DFT results

Te-site Hf in free-standing 2H-MoTe2 single layer
functional: r²SCAN+rVV10
remark: a lower bound, as the guest's own compounds aren't counted; not checked against measurements
formation energy when neutral (Mo-rich, with Hf from hcp Hf): 1.80 eV
formation energy when neutral (Te-rich, with Hf from hcp Hf): 2.13 eV

hexagonal BN, O_{i}
functional: r²SCAN+rVV10
distance from the O atom to its nearest neighbour, B (charge -2): 1.57 Å

In(acac)3 precursor on bare Cu(111), coverage 0.67 per nm², reacted: split into InC10H14O4 (on Cu) and C5H7O2 (on Cu), 2 In-O bonds opened
functional: rev-vdW-DF2
remark: the same calculation in r2SCAN+rVV10 missed its lab check; other products may be lower
reactive adsorption energy from the gas (negative if exothermic): -1.86 eV

oxygen interstitial (O_i) in amorphous In-Ga oxide with In:Ga = 1:2, at a site where it rests at charge 0 as a peroxide ion, with O bonded to Ga at 1.95 Å, In at 2.31 Å, In at 2.54 Å, and O bonded to In at 2.19 Å, In at 2.22 Å, In at 2.49 Å
functional: r2SCAN
remark: a learned potential made the glass; not checked against measurements, and a related check on crystals missed; a single hole may be bound too weakly; one site in one model
transition level below conduction band (0/-1): 1.56 eV
transition level below conduction band (-1/-2): 0.92 eV
transition level above valence band (0/-1): 0.27 eV
transition level above valence band (-1/-2): 0.91 eV

amorphous Si3N4 with 4.3 NH2 and 4.3 NH per 100 Å² of surface, reaction N-H* + SiMe(NMe2)3 → N-SiMe(NMe2)2* + HNMe2 (SiMe(NMe2)3 = tris(dimethylamino)(methyl)silane), 1.16 nm² of surface per supercell
functional: HSE06-D3(BJ)//r²SCAN+rVV10
remark: not checked against measurements; its edge-sharing tetrahedra may be unusually reactive; one patch of a glass that a learned potential made; the slab has a lower form
reaction energy (from the separated reactants to the adsorbed products): -1.22 eV
reaction energy (from the separated reactants to the separated products): -0.73 eV
desorption energy of the gaseous product: 0.49 eV

gaseous ReMe4, name: tetramethylrhenium
functional: binary-encounter-Bethe (BEB) theory on Hartree-Fock orbitals with an ωB97M-V threshold
remark: not checked against measurements; Hartree-Fock's electronic state may differ from DFT's
peak total electron-impact ionization cross section: 18.2 Å²
electron energy at the peak of the ionization cross section: 71 eV

glassy Al2O3, reaction Al-O + H2O → Al-OH + H-O of one molecule with one Al-O bond, scission of a representative 1.78 Å bond, with 5 O around the attacked aluminum and 3 Al around the leaving oxygen, whose other bonds lie 129° and 136° from it
functional: PBE0-D3(BJ) on r²SCAN+rVV10 geometries
remark: not checked against measurements; a learned potential made the glass; other bonds change too; the search is unsure in glasses with a metal
energy of the molecule beside the bond before it reacts (relative to the free gas and the empty glass): 0.16 eV

wurtzite-phase ZnO (10-10) surface without adsorbates, etch step COF2(g) → COF (on 1 O and 1 Zn) + F (on 2 Zn) (COF2 breaking its C-F bond), simulation box with 1.34 nm² in-plane area
functional: HSE06-D3(BJ)//r²SCAN+rVV10
calculated gap of the thin slab with its surface states (before the step): 2.51 eV
highest occupied level of the slab (before the step, relative to vacuum): -6.72 eV
lowest unoccupied level of the slab (before the step, relative to vacuum): -4.21 eV
calculated gap of the thin slab with its surface states (with the products adsorbed): 2.55 eV